Simulation summary

- Al(CH3)2Cl(ads) + TiF4(ads) → Al(CH3)2ClF(ads) + TiF3(ads) on Al-terminated γ-TiAl(110): rev-vdW-DF2 (remark: this method missed its lab check; a much lower path may exist) barrier height from the separately adsorbed reactants 1.65 eV
- Sr/1H-MoS2 monolayer with one upper-face S monovacancy (one Sr atom, no substrate), as-landed position, atom supplied from below: r2SCAN+rVV10 (remark: this method missed its lab check) z − z_mid, with z_mid the mid-plane of the sheet -3.48 Å
- tetragonal (P42/nmc) HfO2 with Gd on 6.25% of the cation sites and compensating vacancies on 1.56% of the O sites, clamped to the polar phase's (111) plane at -3% biaxial strain, in its own lowest orientation, one quasi-random Hf30Gd2O63 cell: LDA (remark: the same calculation in r2SCAN+rVV10 missed its lab check; the tetragonal cell is distorted, and is tetragonal only on average) mean static dielectric constant at fixed strain 23.7, out-of-plane static permittivity at fixed strain, fourfold axis about 55° from the film normal 25.4, smallest principal component of the clamped static dielectric tensor 16.8, intermediate principal component of the static permittivity tensor (clamped) 25.0, largest principal static ε_r at constant strain 29.3
- clean (111) surface of silver, etch step HCl(g) → Cl (on 3 Ag) + H (on 3 Ag) (HCl breaking its H-Cl bond), 1.15 nm² surface cell: r2SCAN+rVV10 (remark: not checked against measurements) intrinsic activation energy (relative to the adsorbed reactant) 0.43 eV, TS energy relative to separated reactants 0.20 eV, reverse barrier 1.12 eV, overall barrier (largest rise from any state to a later one) 0.43 eV
- halite-type GaN with erbium replacing 16.7% of the host cations, relaxed lattice parameters and positions (zero stress), one Ga40Er8N48 SQS, no configurational averaging: LDA (remark: the same calculation in r2SCAN+rVV10 missed its lab check) relative energy (wurtzite phase = 0) 610.0 meV per formula unit
- h-BN (P63/mmc), F on N's site: r2SCAN+rVV10 with HSE06 band edges highest stable defect charge state 2 e, lowest charge state that is stable -1 e
- antipolar orthorhombic (Pbca) HfO2 with Si on 6.25% of the cation sites, clamped to the polar phase's (111) plane at 0% biaxial strain, in its own lowest orientation, one quasi-random Hf30Si2O64 cell: HSE06 on r2SCAN+rVV10 geometries (remark: not checked against measurements) highest occupied state relative to that of the polar Pca2_1 film (anion alignment) 0.16 eV, CBM relative to the polar Pca21 film's CBM, anion-aligned -0.41 eV
- oxygen vacancy in TaN(001)/a-HfO2/TaN(001) stack with 4.8 extra O atoms per nm², in a-HfO2, 8.1 Å from the outermost atomic plane of the electrode at interface 2, coordinated by 3 Hf, 8.0×10¹³ cm⁻²: HSE06 (remark: one site in one model; only metastable here; another charge is nearly as low) charge state of the defect when the electrode sets the Fermi level 0.00 e, defect-to-electrode electron transfer (Bader charge analysis) -0.03, minimum Hf–Hf separation across the vacancy 3.33 Å